PBEsol on HSE06 geometries run on w-AlN, V_N-Y_Al pair, charge -2, spin 1/2, about Cs symmetry, nucleus: Al with 4 N at 1.86 to 1.90 Å, 5.3 Å from the atom with the most spin, mean of 2 alike finished: quadrupole coupling eQVzz/h of ²⁷Al = -2.95 MHz, net spin on the atom (in its Voronoi cell) = 0.013 electrons
HSE06 run on α-Al2O3, O_i-Ga_Al pair, charge -1, spin 1/2, about C1 symmetry, nucleus: Al with 6 O at 1.84 to 2.04 Å, 2.73 Å from the atom with the most spin (remark: this charge is never the stable one) finished: quadrupole coupling eQVzz/h of ²⁷Al = -7.44 MHz, field-gradient asymmetry η = 0.75, net spin on the atom (in its Voronoi cell) = -0.005 electrons, net s spin on the atom (in its PAW sphere) = -0.001 electrons, net p spin on the atom (in its PAW sphere) = -0.002 electrons, net d spin on the atom (in its PAW sphere) = -0.001 electrons